| Crystal | Space group | System | Method | Remark | Result |
|---|---|---|---|---|---|
| L12 Cu3Au | Pm-3m | (111) surface | DFT-r2SCAN | - | r²SCAN adsorption energy of COOH -0.64 eV; r²SCAN adsorption energy of HCOO -1.34 eV; r2SCAN adsorption energy difference (COOH minus HCOO) 0.7 eV |
| Ti3BiTe | #129 | (001) slab, slab: large | DFT-r2SCAN | - | r²SCAN adsorption energy of COOH 1.11 eV; r²SCAN adsorption energy of HCOO -0.18 eV; r2SCAN adsorption energy difference (COOH minus HCOO) 1.281 eV |
| NaNi6Ge4 | #166 | slab: large | DFT-r2SCAN | −1.64 eV on another face | r²SCAN adsorption energy of COOH -0.91 eV |
| CaAu2Sn3 | C2/m | (100) surface, slab: large | DFT-r2SCAN | - | r²SCAN adsorption energy of COOH -1.12 eV; r²SCAN adsorption energy of HCOO -2.45 eV; r2SCAN adsorption energy difference (COOH minus HCOO) 1.333 eV |